formula  symmetry  system  functional  remark  isotropic hyperfine parameter a(⁶⁹Ga) [MHz]  anisotropic part (A∥ − a_iso)/2 of the ⁶⁹Ga hyperfine interaction [MHz]
β-gallium(III) oxide  C2/m, no. 12  O–Ge defect pair (O_i–Ge_Ga), charge 0, spin 1/2, on the Ga site with 4 O at a mean 1.84 Å, about C1 symmetry, nucleus: Ga with 6 O at 1.94 to 2.10 Å, 2.9 Å from the atom with the most spin  HSE06  this charge is never the stable one; the isotropic part lacks core polarization  -24.9  -0.52
wurtzite GaN  P63mc  interstitial W, charge +2, spin 1, about Cs symmetry, nucleus: Ga with 4 N at 1.89 to 2.05 Å and 1 Ga at 2.62 Å, 3.25 Å from the atom with the most spin, mean of 2 alike  DD-PBE0 on HSE06 geometries  the isotropic part lacks core polarization  34.1  1.60
cubic gallium(III) arsenide  -  Ta-for-Ga substitution (Ta_Ga), charge 0, spin 1, about Td symmetry, nucleus: Ga with 4 As at 2.45 Å, 8.03 Å from the atom with the most spin, mean of 12 alike  r2SCAN on HSE06 geometries  the isotropic part lacks core polarization; in a test radical the isotropic part was over 25% off the all-electron value  3.67  0.16
3C-gallium(III) phosphide  -  P-on-Ga antisite defect (P_Ga), charge -1, spin 1/2, about C3v symmetry, nucleus: Ga with 4 P at 2.36 Å, 7.77 Å from the atom with the most spin, mean of 6 alike  DD-PBE0 on HSE06 geometries  the isotropic part lacks core polarization  50.2  1.07